hybrid DFT (HSE06) predicts that Cu4Si2SeS5 [Cm] has a directional harmonic mean hole mass ⟨1/mh*⟩⁻¹ of 0.720 m_e and an enthalpy of mixing ΔH_mix from the Cmc21 end members Cu2SiS3 and Cu2SiSe3 of 1.144 meV/atom.
EV93 gives the (100) facet of WSi2C3 [Imm2] (4.6 Å film) a density of states N(E) averaged over approximately EF ± 0.2 eV of 0.201 states/eV per atom.
EAM (force field) predicts that Co3NiCu3 [R3m] has a softest optical mode frequency at q = 0 (negative if unstable) of 52.07 cm^-1.
DFT-PBEsol predicts that RbKN4 [C2/m] has a cell volume per atom of 19.2 Å³ per atom.
OFR2 gives a neutral Ce monovacancy in CeO [Fm-3m] (32-atom cell, Ce-rich) (remark: doubtful: it includes the strain energy of another functional's geometry) a formation energy of 2.80 eV.
optB86b-vdW predicts that TaW2SnS8 [Cm] (remark: doubtful: it includes the strain energy of another functional's geometry) has a formation enthalpy of -0.79 eV atom⁻¹.
r2SCAN+rVV10 gives a neutral Bi monovacancy in a sheet of NiBi2F8 (33-atom cell) (remark: doubtful) an ionisation energy of 8.07 eV.
HSE06+D3 predicts that an isolated sheet of AsP5 [Cm] (1 layer) has a calculated Eg (direct) of 1.612 eV.
r2SCAN+D3(BJ)-ATM gives Bi substituting for Zn (site 3 of 5) in Cd3Zn5S5Se3 [Pm] (1 in 10) a net μ_spin per cell of 1 μ_B and a largest local magnetic moment (spin contribution) of 0.305 μ_B.
GW (G0W0 from r2SCAN) predicts that Al2BP3 [Cm] has a calculated maximum bandgap in the neighbourhood of the Fermi energy of 1.751 eV and a calculated highest occupied to lowest unoccupied eigenvalue gap of 1.751 eV.
DFT (r2SCAN) predicts that LaRu2SiAs [I4mm] has an a of 4.221 Å and a c-axis length of 10.22 Å.
PET-OMat-S (machine-learned potential) gives a neutral Ga vacancy (site 7 of 7) in Ga7AlAs2Sb6 [Pm] (32-atom cell, from the pure elements) a formation energy of 2.07 eV.